Formula, Symmetry, System, Functional, Result
Hf3ZrSeTe7, -, "bismuth dopant on a hafnium site (site 1 of 3) in a sheet, 1 out of 12", DFT-PBEsol, WF 4.87 eV
Cu5In, Cmmm, -, DFT-r2SCAN, unit-cell parameter a 3.793 Å; cell length b 10.91 Å; unit cell dimension c 3.782 Å; mass density 9.182 g/cm3; avg. NN distance r_NN 2.563 Å; minimum atomic pair distance r_min 2.503 Å
AsP3, R3, "antimony dopant on an arsenic site, 1 out of 18", DFT-HSE06, computed maximum gap around the Fermi energy 1.708 eV; computed HOMO-LUMO energy gap ΔE_HL 1.708 eV
LaAuO3, P21/m, "neutral O vacancy (4-fold site), 30-atom cell, from the pure elements", DFT-HSE06, E_form 2.33 eV